First-principles data

- hydroxylated (0001) surface of α-Al₂O₃ at a bridging OH coverage of 15.3 nm⁻², band of the bend of OH bonded to two Al (the highest in wavenumber of 4 such; one mode per cell) at the reacting site after the step O-H* + MoOCl4 → O-MoOCl3* + HCl, 1.4 nm² cell: DFT-PBEsol (remark: such values missed their lab check in r2SCAN+rVV10; the product may have lower forms) vibrational frequency in the harmonic approximation 983 cm⁻¹
- zinc-blende Si₀.₅Ge₀.₅ (space group #216), V(Si)-Hᵢ complex, an ordered alloy, charge -2, spin 1/2, about Cs symmetry, nucleus: Si with 4 Ge at 2.41 to 2.47 Å, 2.47 Å from the atom with the most spin, mean of 2 alike: PBEsol on HSE06 geometries ∫(ρ↑ − ρ↓) dV over the atom's Voronoi cell 0.057 electrons